Calculated properties

[scalar-relativistic Hartree-Fock] isolated neutral Mn–Y diatomic system, lowest electronic state found, spin-unrestricted (remark: unlike r2SCAN's): net number of unpaired spins at a separation of 1.4 Å = 2, net number of unpaired spins at a separation of 1.6 Å = 4, net number of unpaired spins at a separation of 1.8 Å = 4, net number of unpaired spins at a separation of 2 Å = 4, net number of unpaired spins at a separation of 2.2 Å = 4
[scalar-relativistic r2SCAN] isolated neutral C–As diatomic system, lowest electronic state found, spin-unrestricted: net number of unpaired spins at a separation of 0.125 Å = 1, net number of unpaired spins at a separation of 0.15 Å = 1, net number of unpaired spins at a separation of 0.2 Å = 1, net number of unpaired spins at a separation of 0.25 Å = 1, net number of unpaired spins at a separation of 0.3 Å = 1, net number of unpaired spins at a separation of 0.35 Å = 1
[scalar-relativistic Hartree-Fock] isolated neutral Cr–Fe diatomic system, lowest electronic state found, spin-unrestricted (remark: unlike r2SCAN's): net number of unpaired spins at a separation of 0.2 Å = 0.00
[scalar-relativistic r2SCAN] an isolated pair of neutral Ge and Rb atoms, lowest electronic state found, spin-unrestricted: net number of unpaired spins at a separation of 2.2 Å = 3, net number of unpaired spins at a separation of 2.4 Å = 3, net number of unpaired spins at a separation of 2.6 Å = 3
[scalar-relativistic CCSD(T)] isolated neutral K–Cd diatomic system, lowest electronic state found, spin-unrestricted (remark: unlike r2SCAN's): net number of unpaired spins at a separation of 0.45 Å = 3
[scalar-relativistic r2SCAN] isolated neutral Co–Br diatomic system, lowest electronic state found, spin-unrestricted: net number of unpaired spins at a separation of 0.6 Å = 0.00, net number of unpaired spins at a separation of 0.7 Å = 0.00, net number of unpaired spins at a separation of 0.8 Å = 0.00, net number of unpaired spins at a separation of 0.9 Å = 0.00, net number of unpaired spins at a separation of 1 Å = 2, net number of unpaired spins at a separation of 1.1 Å = 2
[scalar-relativistic LDA] isolated neutral Xe–Ba diatomic system, lowest electronic state found, spin-unrestricted (remark: unlike r2SCAN's): net number of unpaired spins at a separation of 0.35 Å = 0.00
[scalar-relativistic MP2] an isolated pair of neutral Re and Bi atoms, lowest electronic state found, spin-unrestricted (remark: unlike r2SCAN's): net number of unpaired spins at a separation of 1.5 Å = 0.00, net number of unpaired spins at a separation of 2 Å = 0.00, net number of unpaired spins at a separation of 2.2 Å = 0.00
[scalar-relativistic r2SCAN] an isolated pair of neutral Y and Ir atoms, lowest electronic state found, spin-unrestricted: net number of unpaired spins at a separation of 0.4 Å = 2, net number of unpaired spins at a separation of 0.45 Å = 2, net number of unpaired spins at a separation of 0.5 Å = 2, net number of unpaired spins at a separation of 0.6 Å = 2, net number of unpaired spins at a separation of 0.7 Å = 2, net number of unpaired spins at a separation of 0.9 Å = 0.00
[scalar-relativistic LDA] an isolated pair of neutral Sr and Ta atoms, lowest electronic state found, spin-unrestricted (remark: unlike r2SCAN's): net number of unpaired spins at a separation of 1.2 Å = 1, net number of unpaired spins at a separation of 1.8 Å = 1, net number of unpaired spins at a separation of 2 Å = 1
[scalar-relativistic LDA] isolated neutral Ru–Ru diatomic system, lowest electronic state found, spin-unrestricted (remark: unlike r2SCAN's): net number of unpaired spins at a separation of 0.35 Å = 2, net number of unpaired spins at a separation of 0.7 Å = 4, net number of unpaired spins at a separation of 1.2 Å = 0.00
[scalar-relativistic r2SCAN] isolated neutral Y–Pb diatomic system, lowest electronic state found, spin-unrestricted: net number of unpaired spins at a separation of 1.5 Å = 1, net number of unpaired spins at a separation of 1.6 Å = 1, net number of unpaired spins at a separation of 1.8 Å = 1, net number of unpaired spins at a separation of 2 Å = 1, net number of unpaired spins at a separation of 2.2 Å = 1